## Hf4SiC2As (P-6m2, #187), using the Ti4SiC2As cell parameters
vdW-DF2 results
calculated E_gap: 0.00 eV

## LuRu2GeSi (Fmm2, #42)
r2SCAN+SOC results
calculated E_gap: 0.00 eV

## NaLi2Sb (R3m, #160)
B3PW91 results
calculated E_gap: 1.54 eV

## InCuSnS3 (P21/m, #11)
HSEsol results
calculated E_gap: 1.26 eV

## B4P2AsSb (R3m, #160)
HSE06 hybrid DFT results
calculated E_gap: 0.97 eV

## BiAsO4 (Pbcn, #60)
RS-DDH+SOC results
calculated E_gap: 3.99 eV

## MgSc2O (R3m, #160)
HSE03 results
calculated E_gap: 0.00 eV

## Ag2SrSnCl6 (R3)
HSE06 hybrid DFT results
calculated E_gap: 4.34 eV